DFT results

At the PET-OMat-S (machine-learned potential) level, Ni4CrSe8 [#216] (remark: not the ground state; without LO-TO splitting) shows a maximum zone-center phonon frequency (no LO-TO splitting) of 265 cm-1.